Calculated properties

hexagonal LiNa2SbO4 in P-6m2, No. 187, (11-20) surface plane, 9.0 Å slab by PBE+D3(BJ) → work function 4.7 eV
orthorhombic AlWTi in Fmm2, No. 42, (001) surface plane, 14.0 Å slab by GGA-PBEsol → work function 4.5 eV